Simulation summary

r²SCAN+rVV10 run on Zn6SeSTe4 in I222, biaxially strained by -0.8% in the (010) plane finished: theoretical direct band gap = 1.012 eV
PBEsol run on Na2RhO2F in P-3m1 finished: elastic tensor component C33 = 137.1 GPa, elastic tensor component C44 = 49.60 GPa, Poisson's ratio (Voigt–Reuss–Hill average) = 0.255, aggregate compressional wave velocity VP = 5.972 km/s, polycrystalline transverse sound velocity = 3.425 km/s, θD from the mean sound velocity = 507.6 K
PBEsol run on copper(I) tetracyanoborate in P-43m finished: wavenumber of the lowest-lying optical phonon at the Brillouin zone centre (negative if imaginary) = 87.84 1/cm
r²SCAN run on Ti2VGeSi5 in C2 finished: electronic density of states near the Fermi level (within about 0.2 eV) = 0.325 states/eV per atom
HSE06 run on Sc8Zr2ZnHg in I4/mmm finished: theoretical VBM–CBM gap = 0.00 eV
HSE06 run on SnGeSi in P3m1, biaxially strained by +2% in the (0001) plane finished: cell volume per atom = 26.5 Å^3/atom
r²SCAN run on MgZnPb2As4 in I-4, +1.2% uniaxial strain parallel to [100] finished: theoretical VBM–CBM gap = 0.00 eV
PET-OMat-S (machine-learned potential) run on LaFeSi3 in I4mm finished: polycrystalline shear modulus in the Voigt-Reuss-Hill approximation = 63.32 GPa, E_Hill = 159.3 GPa, elastic tensor component C11 = 189.9 GPa, elastic tensor component C12 = 63.04 GPa, elastic tensor component C13 = 68.51 GPa, elastic tensor component C33 = 208.0 GPa
r²SCAN run on Mg4RhNi in P4/mmm finished: cell volume per atom = 16.7 Å^3/atom
SevenNet-0+D3(BJ) (machine-learned potential) run on In2Bi2Se5 in P-3m1 finished: polycrystalline shear modulus in the Voigt-Reuss-Hill approximation = 13.93 GPa, E_Hill = 38.11 GPa, elastic tensor component C11 = 70.46 GPa, elastic tensor component C12 = 38.56 GPa, elastic tensor component C13 = 39.84 GPa, elastic tensor component C33 = 57.12 GPa
optB88-vdW run on InSbSeTe2 in C2/m, +3% uniaxial strain parallel to [010] finished: E_strain = 4.018 meV/atom, axial stress under uniaxial loading (tensile positive) = 1.362 GPa
PBEsol run on MgAg2SiSe4 in I-4 finished: electron effective mass m* = 0.13 m0
r²SCAN run on ZnIn2GeN4 in I-42m finished: wavenumber of the lowest-lying optical phonon at the Brillouin zone centre (negative if imaginary) = 140.7 1/cm, directionally averaged lattice thermal conductivity κL at room temperature = 38.88 W/mK, phonon thermal conductivity perpendicular to the c-axis at room temperature = 38.59 W/mK, orientation-averaged phonon thermal conductivity at room temperature for isotopically pure material = 40.20 W/mK
PBEsol run on calcium ferrate(VI) in I-4, in the CaRuO4 lattice finished: theoretical direct band gap = 0.880 eV
PBEsol run on AgNiAu3Sn in R3m finished: electronic density of states near the Fermi level (within about 0.4 eV) = 0.495 states/eV per atom, max. Γ phonon freq. (computed cell) = 268.4 1/cm
HSE06 run on Ca2IrCuN2 in Pmmm finished: bulk modulus = 112 GPa